Relaxed structures from a DFT study of CHCHCC(O)CH2CH2CC adsorbed on Ir(100)

They can include metastable forms and reference structures, such as a clean host or a free molecule. Learned potentials proposed many of the starting structures, and made any amorphous part.

A slab (C8H6Ir80O), relaxed in rev-vdW-DF2 with the first 48 atoms held:
95
Lattice="10.9144 0 0 0 10.9144 0 0 0 25" pbc="T T F"
Ir 0 0 6
Ir 2.729 0 6
Ir 5.457 0 6
Ir 8.186 0 6
Ir 0 2.729 6
Ir 2.729 2.729 6
Ir 5.457 2.729 6
Ir 8.186 2.729 6
Ir 0 5.457 6
Ir 2.729 5.457 6
Ir 5.457 5.457 6
Ir 8.186 5.457 6
Ir 0 8.186 6
Ir 2.729 8.186 6
Ir 5.457 8.186 6
Ir 8.186 8.186 6
Ir 1.364 1.364 7.929
Ir 4.093 1.364 7.929
Ir 6.822 1.364 7.929
Ir 9.55 1.364 7.929
Ir 1.364 4.093 7.929
Ir 4.093 4.093 7.929
Ir 6.822 4.093 7.929
Ir 9.55 4.093 7.929
Ir 1.364 6.822 7.929
Ir 4.093 6.822 7.929
Ir 6.822 6.822 7.929
Ir 9.55 6.822 7.929
Ir 1.364 9.55 7.929
Ir 4.093 9.55 7.929
Ir 6.822 9.55 7.929
Ir 9.55 9.55 7.929
Ir 0 0 9.859
Ir 2.729 0 9.859
Ir 5.457 0 9.859
Ir 8.186 0 9.859
Ir 0 2.729 9.859
Ir 2.729 2.729 9.859
Ir 5.457 2.729 9.859
Ir 8.186 2.729 9.859
Ir 0 5.457 9.859
Ir 2.729 5.457 9.859
Ir 5.457 5.457 9.859
Ir 8.186 5.457 9.859
Ir 0 8.186 9.859
Ir 2.729 8.186 9.859
Ir 5.457 8.186 9.859
Ir 8.186 8.186 9.859
Ir 1.354 1.373 11.796
Ir 4.096 1.386 11.813
Ir 6.831 1.37 11.809
Ir 9.553 1.355 11.807
Ir 1.357 4.087 11.804
Ir 4.092 4.096 11.824
Ir 6.83 4.092 11.815
Ir 9.546 4.088 11.812
Ir 1.362 6.818 11.798
Ir 4.098 6.806 11.825
Ir 6.834 6.826 11.818
Ir 9.547 6.825 11.81
Ir 4.094 9.531 11.81
Ir 9.538 9.533 11.838
Ir 1.364 9.558 11.816
Ir 6.829 9.563 11.828
Ir 0.001 0.011 13.636
Ir 8.194 0.005 13.637
Ir 2.705 2.735 13.635
Ir 10.906 2.72 13.632
Ir 0.005 5.449 13.629
Ir 2.687 5.442 13.635
Ir 0.028 8.178 13.637
Ir 2.694 0.033 13.732
Ir 5.455 0.005 13.713
Ir 5.44 2.705 13.702
Ir 8.201 2.728 13.71
Ir 5.366 5.455 13.689
Ir 8.27 5.453 13.697
Ir 5.383 8.193 13.725
Ir 8.283 8.18 13.699
Ir 2.68 8.138 13.754
C 4.045 10.047 14.838
C 6.868 5.47 15.192
C 6.879 2.935 15.262
O 6.853 7.889 15.319
C 4.025 8.698 15.266
C 6.242 6.718 15.599
C 6.326 4.207 15.65
H 6.819 2.131 16.006
H 5.612 4.206 16.484
H 4.408 6.028 16.48
C 5.136 6.835 16.642
C 4.422 8.196 16.634
H 5.086 8.96 17.073
H 3.529 8.135 17.278
H 5.585 6.683 17.641

A slab (C8H6Ir80O), relaxed in rev-vdW-DF2 with the first 48 atoms held:
95
Lattice="10.9144 0 0 0 10.9144 0 0 0 25" pbc="T T F"
Ir 0 0 6
Ir 2.729 0 6
Ir 5.457 0 6
Ir 8.186 0 6
Ir 0 2.729 6
Ir 2.729 2.729 6
Ir 5.457 2.729 6
Ir 8.186 2.729 6
Ir 0 5.457 6
Ir 2.729 5.457 6
Ir 5.457 5.457 6
Ir 8.186 5.457 6
Ir 0 8.186 6
Ir 2.729 8.186 6
Ir 5.457 8.186 6
Ir 8.186 8.186 6
Ir 1.364 1.364 7.929
Ir 4.093 1.364 7.929
Ir 6.822 1.364 7.929
Ir 9.55 1.364 7.929
Ir 1.364 4.093 7.929
Ir 4.093 4.093 7.929
Ir 6.822 4.093 7.929
Ir 9.55 4.093 7.929
Ir 1.364 6.822 7.929
Ir 4.093 6.822 7.929
Ir 6.822 6.822 7.929
Ir 9.55 6.822 7.929
Ir 1.364 9.55 7.929
Ir 4.093 9.55 7.929
Ir 6.822 9.55 7.929
Ir 9.55 9.55 7.929
Ir 0 0 9.859
Ir 2.729 0 9.859
Ir 5.457 0 9.859
Ir 8.186 0 9.859
Ir 0 2.729 9.859
Ir 2.729 2.729 9.859
Ir 5.457 2.729 9.859
Ir 8.186 2.729 9.859
Ir 0 5.457 9.859
Ir 2.729 5.457 9.859
Ir 5.457 5.457 9.859
Ir 8.186 5.457 9.859
Ir 0 8.186 9.859
Ir 2.729 8.186 9.859
Ir 5.457 8.186 9.859
Ir 8.186 8.186 9.859
Ir 1.332 1.366 11.792
Ir 4.092 1.367 11.767
Ir 6.829 1.359 11.821
Ir 9.532 1.373 11.813
Ir 1.364 4.083 11.818
Ir 4.108 4.1 11.812
Ir 6.826 4.068 11.846
Ir 9.536 4.103 11.813
Ir 1.362 6.831 11.819
Ir 4.094 6.819 11.822
Ir 6.817 6.817 11.812
Ir 9.541 6.824 11.819
Ir 1.363 9.549 11.812
Ir 4.118 9.533 11.807
Ir 9.54 9.548 11.821
Ir 6.827 9.551 11.837
Ir 2.728 5.455 13.635
Ir 5.458 5.463 13.645
Ir 8.177 5.456 13.637
Ir 10.913 5.458 13.62
Ir 2.738 8.182 13.632
Ir 5.466 8.17 13.646
Ir 0.089 0.006 13.67
Ir 5.447 0.009 13.714
Ir 8.13 0.008 13.725
Ir 2.704 2.747 13.723
Ir 5.423 2.712 13.722
Ir 8.113 2.727 13.711
Ir 0.07 2.789 13.663
Ir 0.03 8.156 13.71
Ir 8.178 8.192 13.724
Ir 2.722 10.889 13.653
C 4.148 1.336 14.766
C 9.586 0.03 15.211
C 2.817 1.326 15.248
O 9.673 2.446 15.267
C 9.512 8.402 15.274
C 10.327 1.259 15.529
C 10.094 9.665 15.659
H 9.562 7.599 16.019
C 2.008 1.043 16.494
H 10.829 9.649 16.476
C 0.516 1.503 16.59
H 0.521 2.598 16.702
H 2.082 10.871 16.673
H 2.509 1.529 17.351
H 0.141 1.097 17.548

A slab (C8H6Ir80O), relaxed in rev-vdW-DF2 with the first 48 atoms held:
95
Lattice="10.9144 0 0 0 10.9144 0 0 0 25" pbc="T T F"
Ir 0 0 6
Ir 2.729 0 6
Ir 5.457 0 6
Ir 8.186 0 6
Ir 0 2.729 6
Ir 2.729 2.729 6
Ir 5.457 2.729 6
Ir 8.186 2.729 6
Ir 0 5.457 6
Ir 2.729 5.457 6
Ir 5.457 5.457 6
Ir 8.186 5.457 6
Ir 0 8.186 6
Ir 2.729 8.186 6
Ir 5.457 8.186 6
Ir 8.186 8.186 6
Ir 1.364 1.364 7.929
Ir 4.093 1.364 7.929
Ir 6.822 1.364 7.929
Ir 9.55 1.364 7.929
Ir 1.364 4.093 7.929
Ir 4.093 4.093 7.929
Ir 6.822 4.093 7.929
Ir 9.55 4.093 7.929
Ir 1.364 6.822 7.929
Ir 4.093 6.822 7.929
Ir 6.822 6.822 7.929
Ir 9.55 6.822 7.929
Ir 1.364 9.55 7.929
Ir 4.093 9.55 7.929
Ir 6.822 9.55 7.929
Ir 9.55 9.55 7.929
Ir 0 0 9.859
Ir 2.729 0 9.859
Ir 5.457 0 9.859
Ir 8.186 0 9.859
Ir 0 2.729 9.859
Ir 2.729 2.729 9.859
Ir 5.457 2.729 9.859
Ir 8.186 2.729 9.859
Ir 0 5.457 9.859
Ir 2.729 5.457 9.859
Ir 5.457 5.457 9.859
Ir 8.186 5.457 9.859
Ir 0 8.186 9.859
Ir 2.729 8.186 9.859
Ir 5.457 8.186 9.859
Ir 8.186 8.186 9.859
Ir 6.791 1.337 11.843
Ir 1.349 1.388 11.806
Ir 4.092 1.363 11.829
Ir 9.555 1.351 11.83
Ir 1.363 4.115 11.821
Ir 4.097 4.096 11.817
Ir 6.837 4.067 11.792
Ir 9.554 4.09 11.813
Ir 1.363 6.838 11.825
Ir 4.084 6.817 11.791
Ir 6.836 6.809 11.786
Ir 9.557 6.817 11.812
Ir 4.109 9.55 11.821
Ir 9.544 9.546 11.817
Ir 1.351 9.563 11.81
Ir 6.822 9.557 11.81
Ir 2.717 0.077 13.631
Ir 5.465 2.737 13.645
Ir 8.187 2.723 13.638
Ir 10.91 2.748 13.64
Ir 2.721 2.756 13.634
Ir 8.194 5.445 13.628
Ir 10.9 5.465 13.641
Ir 8.177 8.179 13.62
Ir 8.167 10.908 13.639
Ir 5.459 0.012 13.736
Ir 10.878 0.057 13.736
Ir 5.508 5.389 13.718
Ir 5.496 8.11 13.688
Ir 10.896 8.175 13.705
Ir 2.689 5.475 13.753
Ir 2.706 8.197 13.776
C 4.578 6.71 14.805
C 2.591 9.756 15.224
C 3.257 6.83 15.288
C 0.06 9.477 15.28
C 1.266 10.104 15.713
O 4.91 10.024 15.761
C 3.779 9.52 16.031
H 10.121 9.538 15.966
H 1.215 10.797 16.565
C 2.872 7.211 16.69
H 1.792 7.412 16.731
C 3.694 8.468 17.123
H 3.087 6.386 17.391
H 4.723 8.184 17.387
H 3.223 8.915 18.016

A slab (C8H6Ir80O), relaxed in rev-vdW-DF2 with the first 48 atoms held:
95
Lattice="10.9144 0 0 0 10.9144 0 0 0 25" pbc="T T F"
Ir 0 0 6
Ir 2.729 0 6
Ir 5.457 0 6
Ir 8.186 0 6
Ir 0 2.729 6
Ir 2.729 2.729 6
Ir 5.457 2.729 6
Ir 8.186 2.729 6
Ir 0 5.457 6
Ir 2.729 5.457 6
Ir 5.457 5.457 6
Ir 8.186 5.457 6
Ir 0 8.186 6
Ir 2.729 8.186 6
Ir 5.457 8.186 6
Ir 8.186 8.186 6
Ir 1.364 1.364 7.929
Ir 4.093 1.364 7.929
Ir 6.822 1.364 7.929
Ir 9.55 1.364 7.929
Ir 1.364 4.093 7.929
Ir 4.093 4.093 7.929
Ir 6.822 4.093 7.929
Ir 9.55 4.093 7.929
Ir 1.364 6.822 7.929
Ir 4.093 6.822 7.929
Ir 6.822 6.822 7.929
Ir 9.55 6.822 7.929
Ir 1.364 9.55 7.929
Ir 4.093 9.55 7.929
Ir 6.822 9.55 7.929
Ir 9.55 9.55 7.929
Ir 0 0 9.859
Ir 2.729 0 9.859
Ir 5.457 0 9.859
Ir 8.186 0 9.859
Ir 0 2.729 9.859
Ir 2.729 2.729 9.859
Ir 5.457 2.729 9.859
Ir 8.186 2.729 9.859
Ir 0 5.457 9.859
Ir 2.729 5.457 9.859
Ir 5.457 5.457 9.859
Ir 8.186 5.457 9.859
Ir 0 8.186 9.859
Ir 2.729 8.186 9.859
Ir 5.457 8.186 9.859
Ir 8.186 8.186 9.859
Ir 1.372 1.345 11.818
Ir 4.102 1.36 11.811
Ir 6.834 1.36 11.813
Ir 9.56 1.358 11.823
Ir 1.378 4.102 11.793
Ir 4.106 4.1 11.811
Ir 6.817 4.088 11.818
Ir 9.53 4.092 11.798
Ir 1.365 6.82 11.818
Ir 4.098 6.826 11.814
Ir 6.813 6.829 11.804
Ir 9.546 6.822 11.816
Ir 4.091 9.549 11.809
Ir 9.563 9.55 11.824
Ir 1.347 9.557 11.834
Ir 6.817 9.553 11.819
Ir 2.731 2.724 13.615
Ir 0.052 2.771 13.624
Ir 2.746 5.457 13.633
Ir 5.451 5.471 13.635
Ir 0.011 8.157 13.647
Ir 2.736 8.188 13.636
Ir 5.451 8.198 13.639
Ir 8.184 8.189 13.633
Ir 2.744 10.909 13.635
Ir 5.477 0.008 13.716
Ir 5.433 2.741 13.687
Ir 8.143 5.516 13.728
Ir 0.025 10.871 13.724
Ir 8.198 10.855 13.671
Ir 0.066 5.471 13.77
Ir 8.191 2.783 13.853
C 9.2 4.291 14.805
C 8.315 1.161 15.298
C 5.767 1.364 15.252
C 10.502 4.034 15.264
O 10.609 0.655 15.706
C 7.085 1.809 15.689
H 4.979 1.422 16.016
C 9.581 1.353 16.002
H 7.09 2.497 16.546
H 0.954 3.063 16.595
C 10.858 3.497 16.618
C 9.812 2.411 17.06
H 8.871 2.908 17.325
H 10.851 4.304 17.371
H 10.203 1.912 17.962
